| Crystal | Space group | Theory | V/N [Å³ per atom] |
|---|---|---|---|
| Hf2Ge | I4/mcm | DFT-r2SCAN | 19 |
| NaScTe2 | R-3m | r2SCAN+rVV10 | 28 |